First-principles data

1. YScSe2 (P-3m1), neutral Sc-on-Y antisite, 36-atom cell: r2SCAN electronic DOS in a window of about ±0.4 eV centered on the Fermi energy 0.616 states/eV per atom